1. hydrogen-covered (000$\bar{1}$) face of 4H-SiC with bilayer-high surface steps, reaction SiCl2(g) + H* → SiHCl2* (insertion in a surface bond) at a surface Si atom at a step's edge, 2.62 nm² slab cell: ωB97M-V//r²SCAN+rVV10 (remark: not checked against measurements) E$_{a}$ (relative to the adsorbed state) 1.07 eV, ΔE‡ measured from the infinitely separated reactants 0.42 eV, reverse barrier 1.92 eV
2. In-Ga-Zn oxide (amorphous, 1:1:4 metal atomic ratio), O atom (neighbours Ga at 1.87 Å (which has 4 O), Zn at 1.95 Å (4 O), Zn at 2.03 Å (5 O), Zn at 2.20 Å (5 O); 3.74 Å from the defect) at an O vacancy (charge +2; the missing O was bonded to 1 In, 1 Ga and 1 Zn; nearest metals Ga at 1.9 Å, In at 2.1 Å, Zn at 2.3 Å, Zn at 3.2 Å and Zn at 3.3 Å): LAK with a full core hole on r²SCAN geometries (remark: such values missed their lab check; a learned potential made the glass; includes a lasting rearrangement of the glass) shift in the O K-edge absorption threshold with respect to the same atom without the defect 0.52 eV, change in oxygen K-edge X-ray absorption centroid energy from that of the same atom without the defect -0.26 eV
3. amorphous SiOCN with 11% H (modelled as Si40O40N18C10H14), one NH3 molecule, at one cell's lowest site, centred 2.4 Å from the nearest atom of the undisturbed glass, closest contact H to O 2.04 Å, at rest: r²SCAN+rVV10 (remark: the glass is a bond-switching model) harmonic wavenumber ν̃ of the 7th highest guest mode in a rigid glass matrix 800 cm-1, harmonic wavenumber ν̃ of the 8th highest guest mode in a rigid glass matrix 690 cm-1, harmonic wavenumber ν̃ of the 9th highest guest mode in a rigid glass matrix 320 cm-1, harmonic wavenumber ν̃ of the 10th highest guest mode in a rigid glass matrix 280 cm-1, harmonic wavenumber ν̃ of the 11th highest guest mode in a rigid glass matrix 190 cm-1, harmonic wavenumber ν̃ of the 12th highest guest mode in a rigid glass matrix 120 cm-1
4. In-Ga-Zn oxide (amorphous, 1:2:1 metal atomic ratio), O atom (bonded to 1 In, 1 Ga and 2 Zn; to 1 In, 1 Ga and 1 Zn without the defect; 2.83 Å from the defect) at an O vacancy holding one H (charge -1; as H on metal; the missing O was bonded to 3 In and 1 Ga; nearest metals Ga at 2.3 Å, In at 2.3 Å, In at 2.4 Å, In at 2.5 Å and Zn at 3.1 Å): HSE06 on r²SCAN geometries (remark: such values missed their lab check; a learned potential made the glass; it may ionize in a larger cell; metals trap two of the electrons, and in HSE06 such forms are almost never as stable as charge +1; includes a lasting rearrangement of the glass) ¹⁷O quadrupolar coupling constant C_Q 3.01 MHz
5. clean silicon (001) surface with a 2×1 reconstruction, reaction SiH3Cl(g) → SiH2Cl* + H* (dissociative adsorption) at the two atoms of one dimer (bare Si and bare Si), 2.36 nm² slab cell: transition-state theory on HSE06-D3(BJ)//r²SCAN+rVV10 (remark: r2SCAN+rVV10 missed its lab check on barriers) log10 of the gas-surface reaction rate in s⁻¹ per free site at a reactant gas pressure of 1 Torr and 400 °C 4.5, log10 of the gas-surface reaction rate in s⁻¹ per free site at a reactant gas pressure of 1 Torr and 600 °C 3.9, log10 of the gas-surface reaction rate in s⁻¹ per free site at a reactant gas pressure of 1 Torr and 800 °C 3.6, log10 of the gas-surface reaction rate in s⁻¹ per free site at a reactant gas pressure of 1 Torr and 1000 °C 3.4, log10 of the rate constant in s⁻¹ from the adsorbed state at 400 °C 11.2, log10 of the rate constant in s⁻¹ from the adsorbed state at 600 °C 11.4
6. reaction TaH3(cyclo[CCHCHCHCH])(Cp)* → TaH3(Cp)* + cyclo[CCHCHCHCH]* on Si-terminated TaSi2(10-12): rev-vdW-DF2 (remark: this method puts whole depositions too far uphill; the surface itself rearranges) reaction energy with each species adsorbed separately -0.69 eV
7. Cu(cyclo[CCHCHCHCH])(P(CH3)3) adsorbed on Al-terminated θ-CuAl2(001): rev-vdW-DF2 (remark: some starts fell apart, so it may be short-lived) shortest Cu(adsorbate)–Cu(surface) bond length 2.47 Å, shortest interfacial Cu–Al bond, adsorbate Cu to surface Al 2.49 Å, shortest interfacial C–Al bond, adsorbate C to surface Al 2.11 Å, Cu–P bond length in the adsorbate 2.23 Å, C–P bond length in the adsorbate 1.83 Å, Cu–C bond length in the adsorbate 2.10 Å
8. alpha-aluminum oxide in R$\bar{3}$c, No. 167, vacancy–Si complex (V$_\text{O}$–Si$_\text{Al}$), lowest-energy structure taken separately for each charge: DD-r²SCAN (remark: the supercell may bias an open shell's anisotropy; not checked against measurements) lowest eigenvalue of the elastic dipole tensor in charge state -2, with the Fermi level at the VBM (positive for lattice expansion) 4.4 eV, intermediate principal value of the elastic dipole tensor (positive = expansive) for charge state -2, Fermi level at the VBM 21.8 eV, highest principal component of the elastic dipole tensor, P$_{max}$ (charge state -2, Fermi level at the valence band maximum, positive for expansion of the host) 39.7 eV
9. layer-ordered wurtzite AlN with In on 8.33% of cation sites, filling one basal plane after the next adjacent one, free of stress, Al$_{44}$In$_{4}$N$_{48}$ per cell, easiest unconstrained route found for 180° polarization switching in 48 formula units: r2SCAN meta-GGA (remark: not checked against measurements) switching barrier E$_{b}$ 92.9 meV per formula unit
10. decomposition of surface-bound CCHCHCCCHO to surface-bound CCHCHCCCO and hydrogen adatom on Mo(111): optB88-vdW//rev-vdW-DF2 (remark: the same calculation in rev-vdW-DF2 missed its lab check) energy barrier for the surface reaction from the adsorbed initial state 0.71 eV
11. Al adatom layer on the (10$\bar{1}$5) face of ruthenium, simulation cell of 1.35 nm² in the surface plane: rev-vdW-DF2 (remark: lies above a mixture of thinner and denser layers in rev-vdW-DF2) eΦ at an adsorbate coverage of 8.9 per nm² 4.50 eV, q$_{Bader}$ per adsorbate (average, 8.9 nm⁻²) 0.99 e
12. amorphous InGaZnO4, O atom (neighbours Ga at 1.83 Å (which has 4 O), Zn at 1.89 Å (4 O), Zn at 2.20 Å (4 O), In at 2.30 Å (6 O); 2.82 Å from the defect) at an O vacancy holding two H (charge +1; as two H on metals; the missing O was bonded to 1 Ga and 2 Zn; nearest metals Zn at 1.7 Å, Zn at 2.6 Å, Ga at 3.5 Å, Zn at 3.5 Å and Zn at 3.5 Å): LAK on r²SCAN geometries (remark: a learned potential made the glass; this form is never the stable one in HSE06) site-projected s spin magnetisation (PAW sphere) 0.003 electrons, α minus β p-electron population in the atom's PAW sphere 0.040 electrons
13. unsupported 6-cation-layer HfO$_{2}$ (001) slab cleaved from the monoclinic P21/c phase, -1.5% in-plane biaxial strain, unpassivated: r²SCAN+rVV10 (remark: not checked against measurements; the k-mesh can miss a band edge) ionisation energy I (mean of top and bottom faces) 7.56 eV, electron affinity χ (two-surface average) 3.31 eV, calculated E$_{g}$ (counting any surface states) 4.25 eV
14. Ca+Hf co-substituted rocksalt Al$_{0.67}$Sc$_{0.33}$N (cation-site fractions: 2.08% Ca, 2.08% Hf), cell and ions relaxed to zero stress, single Al$_{30}$Sc$_{16}$HfCaN$_{48}$ SQS cell: r²SCAN+rVV10 effective coordination number of Hf 5.9, mean bond length around Hf 2.143 Å, effective coordination number of N 5.8, mean bond length around N 2.108 Å
15. In-Ga-Zn oxide (amorphous, 2:1:2 metal atomic ratio), O atom (bonded to 1 In, 1 Ga and 2 Zn; 3.85 Å from the defect) at interstitial H (charge -1; as a hydroxyl; nearest metals Zn at 2.6 Å, In at 2.7 Å, In at 2.7 Å, In at 2.8 Å and Zn at 3.0 Å): LAK on r²SCAN geometries (remark: such values missed their lab check; a learned potential made the glass; metals trap two of the electrons, and in HSE06 such forms are almost never as stable as charge +1; includes a lasting rearrangement of the glass) ¹⁷O quadrupolar coupling constant C_Q -2.23 MHz
16. Si(001)/SiO$_{2}$/ZrO$_{2}$ stack, model's 2 Si atoms bonded to three Si and one O in the Si in a stack: PBEsol on HSE06 geometries (remark: atoms' shifts narrowly missed their lab check; one small model of the interface; the frozen core made Si's shifts 12% too large in test molecules) avg. initial-state Si 2p CLS vs. mean BE of interior Si 0.63 eV, minimum Si 2p binding energy shift without final-state screening, measured from the average line inside the silicon 0.54 eV, max. initial-state Si 2p BE shift (vs. mean BE in the Si interior) 0.72 eV
17. monoclinic ZrO2 in P21/c, interstitial Ni, in the growth that favours it most, with chemical potentials relative to the elements of 0 eV for Ni: r²SCAN with HSE06 band edges (remark: a lower state may be missing; an unsure finite-size correction; not checked against measurements) charge-state +4 formation energy (E$_{F}$ at the VB maximum) -4.06 eV
18. [Fe(C$_{3}$H$_{4}$N$_{2}$)(H$_{2}$O)$_{5}$]3+ = [Fe(C$_{3}$H$_{4}$N$_{2}$)(OH)(H$_{2}$O)$_{4}$]2+ + H+ (aqueous), ligand, in any protonation state: pyrazole: ωB97M-V/SMD//B3LYP-D4 with no outer waters and a literature proton hydration energy (remark: this method missed its lab check; the method's mean absolute error on like measurements is 4.1 log units) acidity constant pK_a at 25 °C -7.9, standard Gibbs free energy of reaction at 25 °C -44.9 kJ mol⁻¹
19. BaTiO$_{3}$(001) thin-film capacitor (polar tetragonal P4mm phase) with Ir-terminated IrAl(001) electrodes at zero bias (short circuit), BaO-terminated film of 17 cation planes, IrAl electrodes (CsCl structure) coherently strained to the film, sharp interfaces, monodomain: TASK on r²SCAN+rVV10 geometries (remark: not checked against measurements; the electrode is strained by up to 6.2%; carriers spilled into the film in r2SCAN+rVV10, so barriers and fields reflect a pinned band edge, not the interface) internal electric field along the film normal (positive along the polarization) 3.3 MV/cm
20. Ta (tantalum) in Im$\bar{3}$m, No. 229, interstitial F (F$_\text{i}$): DFT (PBEsol) (remark: not checked against measurements) relative formation energy of F (most stable site = 0) 0.00 eV
21. V_O with added H near the a-HfO$_{2}$/a-InGa$_{3}$Zn$_{2}$O$_{8}$ interface, distance from interface 1 into the amorphous HfO$_{2}$: 1.0 Å: HSE06 hybrid DFT (remark: one site in one model; includes a wider rearrangement of the stack; a lower structure may be missing; the passivant doesn't stay bonded at the defect; not checked against measurements) DFT reaction energy of passivation against H$_{2}$ molecules, E$_{F}$ at mid-gap in amorphous InGa$_{3}$Zn$_{2}$O$_{8}$ (negative values exothermic) -1.68 eV
22. Al(CH$_{3}$)F_ads → Al(CH$_{3}$)_ads + F_ads on aluminum-terminated Al$_{3}$Ta(110): harmonic transition-state theory on optB88-vdW//rev-vdW-DF2 (remark: the same calculation in rev-vdW-DF2 missed its lab check on barriers) base-10 logarithm of the forward reaction rate constant in s⁻¹ at 200 °C 6.3, base-10 logarithm of the forward reaction rate constant in s⁻¹ at 300 °C 7.7, base-10 logarithm of the forward reaction rate constant in s⁻¹ at 400 °C 8.6, log10 of the backward rate constant in site⁻¹ s⁻¹ at 300 °C and unit coverages 13.1
23. TiSi$_{2}$ (titanium disilicide) in Fddd, No. 70, C54 crystal, b axis shortest and c longest, stretched parallel to [100], all but the axial stress relaxed: r2SCAN meta-GGA frequency of the softest non-translational phonon mode in a small supercell under 10% tensile strain (negative values denote imaginary modes) 2.98 THz
24. RuAl in Pm-3m, H migration by the interstitial mechanism, no tunneling, under 1 bar of H2, as if the solution stayed dilute and no compound formed: r²SCAN + harmonic transition-state theory (remark: not checked against measurements) common logarithm of the permeability coefficient in atoms per metre per second at 100 °C 12.0, common logarithm of the permeability coefficient in atoms per metre per second at 400 °C 15.3, common logarithm of the permeability coefficient in atoms per metre per second at 800 °C 16.8